Calculated properties

| crystal | symmetry | system | theory | result |
|---|---|---|---|---|
| rhombohedral NaBa3BiO6 | R-3c, No. 167 | uniaxial strain ε = +1% along [1-100] | DFT-LDA | lattice constant c 11.98 angstrom; calculated density 6.662 g/cc; mean nearest-neighbor separation 2.284 angstrom; min. Na–1NN distance 2.448 angstrom; first-shell Na bond distance (max.) 2.465 angstrom; average lateral strain -0.284 % |
| SnVS2Se2 | - | 2D sheet | hybrid DFT (HSE06) | largest local magnetic moment (spin contribution) 1.344 μ_B |